Calculated properties

Within HSE06 on r²SCAN geometries, an O atom (bonded to 3 Ga and 1 Zn; to 3 Ga without the defect; 2.62 Å from the defect) at interstitial H (charge -1; as H on metal; nearest metals Ga at 1.6 Å, Zn at 2.7 Å, Ga at 3.1 Å, Ga at 3.2 Å and Zn at 3.3 Å) in a-In–Ga–Zn–O with cation ratio In:Ga:Zn = 1:4:1 (remark: such values missed their lab check; a learned potential made the glass; usually not the lowest form at this charge) is found to have a quadrupole coupling C_Q of ¹⁷O of -3.32 MHz.

The band of the symmetric C-H stretch of CH3 bonded to N (4 modes per cell) at the reacting site after the step Hf-O-H* + SiH(NMe2)3 → Hf-O-SiH(NMe2)2* + HNMe2 (earlier: HfCl4 binds at O-H and loses Cl as HCl, then H2O replaces the grafted group's Cl with OH, releasing HCl (three times)) on low-cristobalite SiO2(101) (single-silanol coverage: 4.9 nm⁻²) (1.6 nm² cell) was studied in PBEsol (remark: not checked against measurements; the product may have lower forms), where its infrared intensity (per cell, field normal to the surface) equals 97 km/mol.

Within r2SCAN, Er_Li in ferroelectric LN [No. 161] is found to have a Bader charge of the Er atom (defect charge +2) of 2.19 e.

Within harmonic transition-state theory on rev-vdW-DF2, dissociation of adsorbed Co(CH3C(O)CC(CH3)O) into adsorbed Co and adsorbed CH3C(O)CC(CH3)O on Co/Si-terminated CoSi2(110) (remark: this method missed its lab check on barriers; the barrier may be too low, as DFT didn't follow the whole path) is found to have a log10 of the forward rate constant in s⁻¹ (200 °C) of 8.7, a log10 of the forward rate constant in s⁻¹ (300 °C) of 9.4 and a log10 of the forward rate constant in s⁻¹ (400 °C) of 9.9.

The Hf_Al-Mg_Al associate in aluminium nitride (AlN) (in its lowest form at each charge) was studied in r2SCAN (remark: not checked against measurements), where its relaxation volume (charge -1, Fermi level at the valence band top) equals 14.1 Å³, its relaxation volume (charge -1, Fermi level at the conduction band bottom) equals 7.3 Å³, its slope of the formation energy with tensile biaxial strain in the (001) plane (charge -1, Fermi level at the valence band top) equals -427 meV/%, its slope of the formation energy with tensile strain under uniaxial stress along [100] (charge -1, Fermi level at the valence band top, minimum over orientations) equals -154 meV/% and its slope of the formation energy with tensile strain under uniaxial stress along [100] (charge -1, Fermi level at the valence band top, maximum over orientations) equals -148 meV/%.

The etch step (*Si)2SiCl2 → the surface without it + SiCl2(g) (SiCl2 leaving; once the site has reacted with 1 Cl2) on Si(111) capped by a monolayer of Cl, one on each topmost Si (1.15 nm² cell) was studied in rev-vdW-DF2//r²SCAN+rVV10 (remark: not checked against measurements; an adsorbed atom starts beneath the surface; includes the strain of a crowded layer; other bonds change too), where its reaction energy (to the adsorbed products, before desorption) equals 0.02 eV.

An O atom (in C5O5W; bonded to C; 1.7 Å above the adsorbate-free surface's top heavy atom; one of 4 alike) of reacted W(CO)6 (split into C5O5W (on Ge) and CO (on Ge)) on clean Ge(100)-p(2×2) surface with asymmetric dimers (coverage 0.78 per nm²) was studied in r²SCAN on r²SCAN+rVV10 geometries (remark: other products may be lower), where its Bader charge of O (ground state) equals -1.18 e, its Bader charge of O (with the core hole, counting its charge) equals -0.73 e, its adsorbate's gain of Bader electrons with the core hole (which overstates the charge transfer) equals 0.30 and its range of the initial-state O 1s shifts over the like atoms (highest less lowest) equals 0.11 eV.

SiHF(ads) → SiF(ads) + H(ads) on the Pt(111) surface was studied in optB88-vdW//rev-vdW-DF2 (remark: not checked against measurements), where its reaction energy (each species adsorbed separately) equals -0.75 eV.

zinc(II) oxide (ZnO) [No. 186] (wurtzite structure, under a constant hydrostatic pressure of 8 GPa, in tension along [0001], other stresses relaxed, stress and strain counted from the hydrostatic state) was studied in RPBE (remark: not checked against measurements), where its ideal tensile strength (first peak of the true stress) equals 30.0 GPa and its engineering tensile strain at the peak stress equals 18.9 %.

NO on clean monoclinic HfO2(001) (coverage 0.95 per nm², intact) was studied in r²SCAN+rVV10 (remark: the surface is metastable, as it has a lower form; a bond of the surface opens), where its net Bader charge on the adsorbate equals -0.64 e, its vacuum level shift on adsorption equals 0.28 eV and its magnitude of the adsorbate's Hirshfeld spin moment equals 0.69 μB.

Within r2SCAN, a Zn atom (bonded to 5 O at 2.01 to 2.36 Å) in a-In–Ga–Zn–O with cation ratio In:Ga:Zn = 1:3:6 (defect-free, quenched sample 5) (remark: such values missed their lab check; a learned potential made the glass) is found to have a quadrupole coupling C_Q of ⁶⁷Zn of 16.5 MHz and a field-gradient asymmetry η of 0.28.

Rh_Si in beta-trisilicon tetranitride (charge -1, spin 1, about C1 symmetry, nucleus: Si with 4 N at 1.66 to 1.75 Å, 3.11 Å from the atom with the most spin) was studied in HSE06, where its net spin on the atom (in its Voronoi cell) equals 0.015 electrons, its net s spin on the atom (in its PAW sphere) equals 0.001 electrons, its net p spin on the atom (in its PAW sphere) equals 0.003 electrons and its net d spin on the atom (in its PAW sphere) equals 0.006 electrons.

Within HSE06 on r²SCAN geometries, an O atom (bonded to 3 In and 1 Ga; to 2 In and 1 Ga without the defect; 2.71 Å from the defect) at an O vacancy with one H 2.6 Å away (charge -1; as H on metal; the missing O was bonded to 3 In and 1 Ga; the metals nearest to the vacant site are In at 1.7 Å, Ga at 2.2 Å, In at 2.2 Å, Ga at 2.5 Å and Ga at 3.5 Å) in amorphous In-Ga oxide (In:Ga = 2:1) (remark: such values missed their lab check; a learned potential made the glass; metals trap two of the electrons, and in HSE06 such forms are almost never as stable as charge +1; the sign means little, as η is near 1) is found to have a quadrupole coupling C_Q of ¹⁷O of 2.00 MHz.

An O atom (bonded to 3 In; 2.93 Å from the defect) at interstitial H (charge -1; as a hydroxyl; nearest metals Zn at 2.1 Å, Zn at 2.4 Å, In at 2.7 Å, In at 2.8 Å and In at 2.9 Å) in amorphous ternary oxide containing indium and zinc in a mole ratio of 2 to 1 was studied in r2SCAN (remark: not checked against measurements; a learned potential made the glass; it may ionize in a larger cell; metals trap two of the electrons, and in HSE06 such forms are almost never as stable as charge +1; without the cell's charged background, about 0.2 eV higher per unit of positive charge; with the core hole its sign may differ), where its initial-state O 1s binding-energy shift (relative to its element's mean in the defect-free film) equals 0.25 eV and its initial-state O 1s binding-energy shift (relative to the same atom without the defect) equals 0.36 eV.

The Mg_C-V_C associate in cubic diamond (carbon) (net spin 3 μB at charge -1 and 2 μB at charge -2) was studied in HSE06 (remark: the spin is unsure), where its mass-weighted displacement ΔQ between the charge states (-1/-2) equals 0.40 amu^½ Å and its largest displacement of an atom between the charge states (-1/-2) equals 0.04 Å.

Ge adatom on a freestanding 2H-MoTe2 monolayer was studied in rev-vdW-DF2 (remark: such values missed their lab check), where its transition level above valence band (+2/+1) equals 0.01 eV, its transition level below conduction band (+2/+1) equals 1.10 eV, its transition level relative to the vacuum level (+2/+1) equals -5.07 eV, its transition level above valence band (+1/0) equals 0.45 eV, its transition level below conduction band (+1/0) equals 0.66 eV and its transition level relative to the vacuum level (+1/0) equals -4.63 eV.

Te-site-doped 2H-MoTe2 (P63/mmc) with an atomic ratio S/(Te + S) of 2.08% (5.4×10²⁰ cm⁻³) (bulk layered crystal, periodic array of neutral dopants, at the undoped r2SCAN+rVV10 lattice, no spin-orbit coupling) was studied in TASK on r²SCAN+rVV10 geometries (remark: not checked against measurements), where its number of free carriers per dopant in the host's bands equals 0.00.

SiH3SiH2SiH2 adsorbate on Co/Si-terminated CoSi(100) with a preadsorbed iPr-dad density of 0.6 nm⁻² (1.56 nm² cell, iPr-dad: 1,4-diisopropyl-1,4-diazabutadiene) was studied in rev-vdW-DF2 (remark: this method missed its lab check on clean surfaces; an adsorbed state may be short-lived), where its formation energy (against SiH4(g) and H2(g)) equals -3.50 eV.

An ordered monolayer of the phosphonic acid C18H39O3P (R-PO(OH)2 → RPO3H* + H*, R = octadecyl, H* on a surface anion) on rutile TiO2, clean (110) surface (5.23 molecules per nm², 2 per cell) was studied in r²SCAN+rVV10 on rev-vdW-DF2 geometries (remark: this kind of calculation missed its lab check; sensitive to the slab's thickness; such changes were mostly too negative; not every molecule is bonded to the surface; protons moved, so the layer isn't quite the equation's product), where its change in work function on coating (the step in the vacuum level, with no band bending) equals -1.60 eV.

V_Zn in zinc telluride (ZnTe) (in its lowest form at each charge) was studied in DD-r²SCAN (remark: the spin is unsure; not checked against measurements), where its transition level above valence band (0/-1) equals 0.24 eV, its pressure coefficient of the transition level's height above the valence band (0/-1) equals -100 meV/GPa and its pressure coefficient of the transition level's depth below the conduction band (0/-1) equals 205 meV/GPa.

The N_C-V_C associate in 4H-carborundum (on the hexagonal site of C and the quasi-cubic site of C, net spin 0 μB at charge +3 and 1 μB at charge +2, in a metastable form at charge +2) was studied in HISS + one-dimensional multiphonon theory with HSE06 coupling (remark: the pair isn't bound at some charges; the repulsion is overstated; such values missed their lab check badly, and real capture can be far faster), where its direct multiphonon capture cross-section at 300 K (hole capture at charge +2) equals 1.7e-22 cm².

Se_O in hafnium orthosilicate (HfSiO4) [No. 141] was studied in r2SCAN, where its local moment on the Se atom (charge +5, in its PAW sphere) equals 0.46 μB and its local moment on the Se atom (charge +1, in its PAW sphere) equals 0.47 μB.

Within r²SCAN + T-matrix and Boltzmann transport, Fe_i in aluminium antimonide (AlSb) (neutral, 2 unpaired electrons, 1e20 defects/cm³) (remark: this method missed its lab check; leaves out scattering by the defect's spin or reorientation) is found to have a reduction of the lattice thermal conductivity at 300 K of 46 % and an added thermal resistivity at 300 K of 13 m K/kW.

gaseous ReO3 (name: rhenium trioxide) was studied in binary-encounter-Bethe (BEB) theory on G0W0 levels//ωB97X-D3(BJ) (remark: not checked against measurements), where its electron-impact ionization rate coefficient (Maxwellian electrons, kT = 2 eV) equals 8.8e-17 m³/s, its electron-impact ionization rate coefficient (Maxwellian electrons, kT = 3 eV) equals 9.9e-16 m³/s, its electron-impact ionization rate coefficient (Maxwellian electrons, kT = 5 eV) equals 8.2e-15 m³/s and its electron-impact ionization rate coefficient (Maxwellian electrons, kT = 10 eV) equals 5.1e-14 m³/s.